Calculated properties

* cubic gallium(III) arsenide [F-43m, no. 216], Ga_As at the Ga core of the perfect 60° dislocation, Burgers vector 1/2⟨110⟩, line along ⟨110⟩, glide plane (111), core structure: glide set, with a 5/7 ring and a single period, one defect per 16.0 Å of line: r2SCAN (remark: not checked against measurements) bulk defect level (+1/0) above Ev 0.05 eV, bulk defect level (0/-1) above Ev 0.21 eV, bulk defect level (-1/-2) above Ev 0.52 eV